Compound, System, Functional, Remark, Result
an antiparallel bilayer of HfSe2 in AbC AcB stacking, "sites lettered from the bottom, anions in capitals, doped by two symmetric gates, carriers at 300 K, atoms held fixed", rev-vdW-DF2, not checked against measurements, fraction of the 2DEG in layer 1 from the bottom at sheet density n_s = 0.3×10¹³ cm⁻² 0.15; fraction of the 2DEG in layer 2 from the bottom at sheet density n_s = 0.3×10¹³ cm⁻² 0.85; fraction of the 2DEG in layer 1 from the bottom at sheet density n_s = 1×10¹³ cm⁻² 0.27; fraction of the 2DEG in layer 2 from the bottom at sheet density n_s = 1×10¹³ cm⁻² 0.73; fraction of the 2DEG in layer 1 from the bottom at sheet density n_s = 3×10¹³ cm⁻² 0.40; fraction of the 2DEG in layer 2 from the bottom at sheet density n_s = 3×10¹³ cm⁻² 0.60
4L MoS2 (AbA/BcB/CaC/AbA), "sites lettered from the bottom, anions in capitals, doped by two symmetric gates, carriers at 300 K, atoms held fixed", rev-vdW-DF2 with spin-orbit coupling, not checked against measurements, fraction of the 2DEG in layer 1 from the bottom at sheet density n_s = 0.3×10¹³ cm⁻² 0.34; fraction of the 2DEG in layer 2 from the bottom at sheet density n_s = 0.3×10¹³ cm⁻² 0.40; fraction of the 2DEG in layer 3 from the bottom at sheet density n_s = 0.3×10¹³ cm⁻² 0.21; fraction of the 2DEG in layer 4 from the bottom at sheet density n_s = 0.3×10¹³ cm⁻² 0.05; fraction of the 2DEG in layer 1 from the bottom at sheet density n_s = 1×10¹³ cm⁻² 0.33; fraction of the 2DEG in layer 2 from the bottom at sheet density n_s = 1×10¹³ cm⁻² 0.37
antiparallel ZrSe2 homobilayer with the stacking sequence AbC AcB, "sites lettered from the bottom, anions in capitals, doped by two symmetric gates, carriers at 300 K, atoms held fixed", rev-vdW-DF2, not checked against measurements, fraction of the 2DEG in layer 1 from the bottom at sheet density n_s = 0.3×10¹³ cm⁻² 0.10; fraction of the 2DEG in layer 2 from the bottom at sheet density n_s = 0.3×10¹³ cm⁻² 0.90; fraction of the 2DEG in layer 1 from the bottom at sheet density n_s = 1×10¹³ cm⁻² 0.22; fraction of the 2DEG in layer 2 from the bottom at sheet density n_s = 1×10¹³ cm⁻² 0.78; fraction of the 2DEG in layer 1 from the bottom at sheet density n_s = 3×10¹³ cm⁻² 0.37; fraction of the 2DEG in layer 2 from the bottom at sheet density n_s = 3×10¹³ cm⁻² 0.63
a parallel bilayer of GaS in AbbA BccB stacking, "sites lettered from the bottom, anions in capitals, doped by two symmetric gates, carriers at 300 K, atoms held fixed", DFT (LDA), not checked against measurements, fraction of the 2DEG in layer 1 from the bottom at sheet density n_s = 0.3×10¹³ cm⁻² 0.52; fraction of the 2DEG in layer 2 from the bottom at sheet density n_s = 0.3×10¹³ cm⁻² 0.48; fraction of the 2DEG in layer 1 from the bottom at sheet density n_s = 1×10¹³ cm⁻² 0.51; fraction of the 2DEG in layer 2 from the bottom at sheet density n_s = 1×10¹³ cm⁻² 0.49; fraction of the 2DEG in layer 1 from the bottom at sheet density n_s = 3×10¹³ cm⁻² 0.50; fraction of the 2DEG in layer 2 from the bottom at sheet density n_s = 3×10¹³ cm⁻² 0.50
a parallel bilayer of WSe2 in AbA BcB stacking, "sites lettered from the bottom, anions in capitals, doped by two symmetric gates, carriers at 300 K, atoms held fixed", rev-vdW-DF2, not checked against measurements, fraction of the 2DEG in layer 1 from the bottom at sheet density n_s = 0.3×10¹³ cm⁻² 0.58; fraction of the 2DEG in layer 2 from the bottom at sheet density n_s = 0.3×10¹³ cm⁻² 0.42; fraction of the 2DEG in layer 1 from the bottom at sheet density n_s = 1×10¹³ cm⁻² 0.58; fraction of the 2DEG in layer 2 from the bottom at sheet density n_s = 1×10¹³ cm⁻² 0.42; fraction of the 2DEG in layer 1 from the bottom at sheet density n_s = 3×10¹³ cm⁻² 0.56; fraction of the 2DEG in layer 2 from the bottom at sheet density n_s = 3×10¹³ cm⁻² 0.44
R-stacked MoSe2(top)/WSe2(bottom) bilayer in the AbA CaC registry, "sites lettered from the bottom, anions in capitals, strained to a common lattice, doped by two symmetric gates, carriers at 300 K, atoms held fixed", rev-vdW-DF2, not checked against measurements, fraction of the 2DEG in layer 1 from the bottom at sheet density n_s = 0.3×10¹³ cm⁻² 0.21; fraction of the 2DEG in layer 2 from the bottom at sheet density n_s = 0.3×10¹³ cm⁻² 0.79; fraction of the 2DEG in layer 1 from the bottom at sheet density n_s = 1×10¹³ cm⁻² 0.22; fraction of the 2DEG in layer 2 from the bottom at sheet density n_s = 1×10¹³ cm⁻² 0.78; fraction of the 2DEG in layer 1 from the bottom at sheet density n_s = 3×10¹³ cm⁻² 0.26; fraction of the 2DEG in layer 2 from the bottom at sheet density n_s = 3×10¹³ cm⁻² 0.74
AbA BcB-stacked Janus bilayer MoSSe (Se-Mo-S/S-Mo-Se), "sites lettered from the bottom, anions in capitals, doped by two symmetric gates, carriers at 300 K, atoms held fixed", rev-vdW-DF2, not checked against measurements, fraction of the 2DEG in layer 1 from the bottom at sheet density n_s = 0.3×10¹³ cm⁻² 0.65; fraction of the 2DEG in layer 2 from the bottom at sheet density n_s = 0.3×10¹³ cm⁻² 0.35; fraction of the 2DEG in layer 1 from the bottom at sheet density n_s = 1×10¹³ cm⁻² 0.63; fraction of the 2DEG in layer 2 from the bottom at sheet density n_s = 1×10¹³ cm⁻² 0.37; fraction of the 2DEG in layer 1 from the bottom at sheet density n_s = 3×10¹³ cm⁻² 0.59; fraction of the 2DEG in layer 2 from the bottom at sheet density n_s = 3×10¹³ cm⁻² 0.41
a bilayer of WSSe (Se-W-S from the bottom) on WSSe (S-W-Se from the bottom) in AbA BcB stacking, "sites lettered from the bottom, anions in capitals, doped by two symmetric gates, carriers at 300 K, atoms held fixed", r²SCAN+rVV10, not checked against measurements, fraction of the 2DEG in layer 1 from the bottom at sheet density n_s = 0.3×10¹³ cm⁻² 0.57; fraction of the 2DEG in layer 2 from the bottom at sheet density n_s = 0.3×10¹³ cm⁻² 0.43; fraction of the 2DEG in layer 1 from the bottom at sheet density n_s = 1×10¹³ cm⁻² 0.56; fraction of the 2DEG in layer 2 from the bottom at sheet density n_s = 1×10¹³ cm⁻² 0.44; fraction of the 2DEG in layer 1 from the bottom at sheet density n_s = 3×10¹³ cm⁻² 0.54; fraction of the 2DEG in layer 2 from the bottom at sheet density n_s = 3×10¹³ cm⁻² 0.46
a bilayer of α-In2Se3-type In2S3 (fourfold side down) on α-In2Se3-type In2S3 (fourfold side up) in AcBbA BcCaB stacking, "sites lettered from the bottom, anions in capitals, doped by two symmetric gates, carriers at 300 K, atoms held fixed", DFT (LDA), not checked against measurements, fraction of the 2DEG in layer 1 from the bottom at sheet density n_s = 0.3×10¹³ cm⁻² 0.48; fraction of the 2DEG in layer 2 from the bottom at sheet density n_s = 0.3×10¹³ cm⁻² 0.52; fraction of the 2DEG in layer 1 from the bottom at sheet density n_s = 1×10¹³ cm⁻² 0.48; fraction of the 2DEG in layer 2 from the bottom at sheet density n_s = 1×10¹³ cm⁻² 0.52; fraction of the 2DEG in layer 1 from the bottom at sheet density n_s = 3×10¹³ cm⁻² 0.48; fraction of the 2DEG in layer 2 from the bottom at sheet density n_s = 3×10¹³ cm⁻² 0.52
3R-stacked bilayer WS2 (AbA BcB), "sites lettered from the bottom, anions in capitals, doped by two symmetric gates, carriers at 300 K, atoms held fixed", rev-vdW-DF2, not checked against measurements, fraction of the 2DEG in layer 1 from the bottom at sheet density n_s = 0.3×10¹³ cm⁻² 0.61; fraction of the 2DEG in layer 2 from the bottom at sheet density n_s = 0.3×10¹³ cm⁻² 0.39; fraction of the 2DEG in layer 1 from the bottom at sheet density n_s = 1×10¹³ cm⁻² 0.59; fraction of the 2DEG in layer 2 from the bottom at sheet density n_s = 1×10¹³ cm⁻² 0.41; fraction of the 2DEG in layer 1 from the bottom at sheet density n_s = 3×10¹³ cm⁻² 0.57; fraction of the 2DEG in layer 2 from the bottom at sheet density n_s = 3×10¹³ cm⁻² 0.43
antiparallel PtSe2 homobilayer with the stacking sequence AbC AcB, "sites lettered from the bottom, anions in capitals, doped by two symmetric gates, carriers at 300 K, atoms held fixed", DFT (LDA), not checked against measurements, fraction of the 2DEG in layer 1 from the bottom at sheet density n_s = 0.3×10¹³ cm⁻² 0.46; fraction of the 2DEG in layer 2 from the bottom at sheet density n_s = 0.3×10¹³ cm⁻² 0.54; fraction of the 2DEG in layer 1 from the bottom at sheet density n_s = 1×10¹³ cm⁻² 0.46; fraction of the 2DEG in layer 2 from the bottom at sheet density n_s = 1×10¹³ cm⁻² 0.54; fraction of the 2DEG in layer 1 from the bottom at sheet density n_s = 3×10¹³ cm⁻² 0.45; fraction of the 2DEG in layer 2 from the bottom at sheet density n_s = 3×10¹³ cm⁻² 0.55
"2L MoSi2N4 (parallel, AbBcBbA BcCaCcB)", "sites lettered from the bottom, anions in capitals, doped by two symmetric gates, carriers at 300 K, atoms held fixed", rev-vdW-DF2, not checked against measurements, fraction of the 2DEG in layer 1 from the bottom at sheet density n_s = 0.3×10¹³ cm⁻² 0.05; fraction of the 2DEG in layer 2 from the bottom at sheet density n_s = 0.3×10¹³ cm⁻² 0.95; fraction of the 2DEG in layer 1 from the bottom at sheet density n_s = 1×10¹³ cm⁻² 0.25; fraction of the 2DEG in layer 2 from the bottom at sheet density n_s = 1×10¹³ cm⁻² 0.75; fraction of the 2DEG in layer 1 from the bottom at sheet density n_s = 3×10¹³ cm⁻² 0.40; fraction of the 2DEG in layer 2 from the bottom at sheet density n_s = 3×10¹³ cm⁻² 0.60
"bilayer InSe (parallel, AbbA BccB stacking)", "sites lettered from the bottom, anions in capitals, doped by two symmetric gates, carriers at 300 K, atoms held fixed", rev-vdW-DF2, not checked against measurements, fraction of the 2DEG in layer 1 from the bottom at sheet density n_s = 0.3×10¹³ cm⁻² 0.48; fraction of the 2DEG in layer 2 from the bottom at sheet density n_s = 0.3×10¹³ cm⁻² 0.52; fraction of the 2DEG in layer 1 from the bottom at sheet density n_s = 1×10¹³ cm⁻² 0.49; fraction of the 2DEG in layer 2 from the bottom at sheet density n_s = 1×10¹³ cm⁻² 0.51; fraction of the 2DEG in layer 1 from the bottom at sheet density n_s = 3×10¹³ cm⁻² 0.49; fraction of the 2DEG in layer 2 from the bottom at sheet density n_s = 3×10¹³ cm⁻² 0.51